Calculated properties

Within r²SCAN, SrZr(BO3)2 [R-3] is found to have a G of 48 GPa and a tensile modulus of 127 GPa.

Within r²SCAN, LaNNa3 [P4/nmm] is found to have a G of 12 GPa and a tensile modulus of 29 GPa.

Within r²SCAN+rVV10, AgCs2In3Te6 [C2/c] is found to have a G of 7 GPa and a tensile modulus of 20 GPa.

Within r²SCAN+rVV10, As2Cs5PSn [P2_1/c] is found to have a G of 7 GPa and a tensile modulus of 19 GPa.

S5Sc4SiY2 [C2/m] was studied in r²SCAN, where its G equals 59 GPa and its tensile modulus equals 147 GPa.

Ho2LiO3 [Immm] was studied in r²SCAN, where its G equals 107 GPa and its tensile modulus equals 264 GPa.

ScZrPd6 [I4mm] was studied in r²SCAN, where its G equals 71 GPa and its tensile modulus equals 187 GPa.

LiSe2V [P6_3/mmc] was studied in r²SCAN, where its G equals 41 GPa and its tensile modulus equals 97 GPa.

CHfTaW2 [P4/mmm] was studied in r²SCAN, where its G equals 122 GPa and its tensile modulus equals 316 GPa.

CdF5InOZn [Pc] was studied in r²SCAN+rVV10, where its G equals 31 GPa and its tensile modulus equals 80 GPa.

Within r²SCAN, Cu2La4Ni5 [P2/m] is found to have a G of 22 GPa and a tensile modulus of 61 GPa.

H48Ni13Sr16 [Fm-3m] was studied in PBEsol, where its G equals 44 GPa and its tensile modulus equals 111 GPa.

CdSb2SrZn [P3m1] was studied in r²SCAN, where its G equals 18 GPa and its tensile modulus equals 48 GPa.

CaScTe2 [R-3m] was studied in r²SCAN, where its G equals 33 GPa and its tensile modulus equals 81 GPa.

Ca3N7Ti4 [C2/m] was studied in r²SCAN, where its G equals 110 GPa and its tensile modulus equals 262 GPa.

CdIn [I4_1md] was studied in PBEsol, where its G equals 4 GPa and its tensile modulus equals 11 GPa.

Within r²SCAN+rVV10, SbScTe [P4/nmm] is found to have a G of 34 GPa and a tensile modulus of 89 GPa.

Within r²SCAN, SnV2O7 [Pa-3] is found to have a G of 32 GPa and a tensile modulus of 83 GPa.

OV [Pm-3m] was studied in r²SCAN, where its G equals 158 GPa and its tensile modulus equals 390 GPa.

Within r²SCAN, ScHfC2 [R-3m] is found to have a G of 127 GPa and a tensile modulus of 314 GPa.

CNb3Si [Cmcm] was studied in r²SCAN, where its G equals 124 GPa and its tensile modulus equals 316 GPa.

BeCl2 [P4_2/nmc] was studied in r²SCAN+rVV10, where its G equals 8 GPa and its tensile modulus equals 22 GPa.

Within r²SCAN+U, CsFeO2 [I-42d] is found to have a G of 22 GPa and a tensile modulus of 59 GPa.

Ca4LaBiTa2O12 [P1] was studied in r²SCAN, where its G equals 63 GPa and its tensile modulus equals 162 GPa.